Task: estimate the r²SCAN+rVV10 result for an YHTe(10-11) slab [P-6m2] (remark: may be polar).
Answer: surface energy per unit area 0.9 J/m²